DFT results

At the DFT (r2SCAN) level, Mn diffusion along the Σ11 symmetric tilt grain boundary of fcc Ir with boundary plane (113) and tilt axis [1-10] (remark: this method missed its lab check) shows a migration barrier of the Mn_Ir–V_Ir complex in the [1-10] direction of 1.40 eV and a migration barrier of the Mn_Ir–V_Ir complex in the [33-2] direction of 2.48 eV.